Formula, Case, Method, Remark, Result
AlP/GaP0.9375Sb0.0625 on AlP(110), -, HSE06 + spin-orbit coupling, -, conduction band lineup (GaP0.9375Sb0.0625 measured from AlP) 0.545 eV; valence band lineup (AlP measured from GaP0.9375Sb0.0625) -0.852 eV; calculated energy gap of AlP 2.250 eV; calculated energy gap of GaP0.9375Sb0.0625 1.943 eV
"PdSi/Si(111) Schottky junction, with S segregated at the interface", -, r2SCAN with HSE06 band edges, this method failed its lab check, ΦBn 0.73 eV; ΦBp 0.39 eV
cubic HfO2(111) deposited on rhombohedral RbErS2(0001), -, r2SCAN+rVV10, -, interfacial work of separation 0.20 J m⁻²; shortest interatomic distance across the interface 2.96 angstrom; interfacial dipole energy 1.19 eV
Ga_In substitutional defect at the interface between TiN(001) and InP(001), incorporated dose: 0.72x10^14 at/cm2, r2SCAN, an idealized interface; this method failed its lab check on Si and Ge, ΔE_seg (InP bulk → interface) -0.21 eV
rhombohedral AgScO2(01-12) deposited on cubic ZnS(110), -, r2SCAN+rVV10, -, interfacial work of separation 0.60 J m⁻²; shortest interatomic distance across the interface 2.04 angstrom; interfacial dipole energy -0.94 eV
PtSc on top of ZrO2, -, r2SCAN, a learned potential made the glass, vacuum work function of the separated metal slab 3.212 eV; unrelaxed work of separation 3.244 J m⁻²
Hf0.7Ge0.3O1.45N0.36/4H-SiC interface, -, r2SCAN with hybrid band edges, a learned potential made the glass, hole barrier height 1.341 eV
β-W(110) deposited on D88 Ti5Si3(10-10), -, r2SCAN+rVV10, -, interfacial work of separation 5.28 J m⁻²; shortest interatomic distance across the interface 2.62 angstrom; contact potential across the interface 1.07 eV
Zn(0001) on top of KBr(001), -, r2SCAN+rVV10 with HSE06 band edges, -, ΦBn 2.76 eV
"potassium in an interstitial site at the interface between SiO2 and Si(001), rough-interface model", incorporated dose: 1.69x10^14 at/cm2, HSE06, a nearly equal site gives another shift; a lone dopant may differ; an idealized interface; this method failed its lab check, interface segregation energy E_seg with respect to bulk Si -4.59 eV
Pd(111) on top of TeO2(100), -, r2SCAN+rVV10, this method failed its lab check, interfacial work of separation 1.03 J m⁻²; Wad (capped at 2γ_metal) 1.03 J m⁻²; contact angle 117 degrees
crystalline Re3W on top of ZrO2, -, r2SCAN with HSE06 band edges, a learned potential made the glass; doubtful, ΦBp 3.735 eV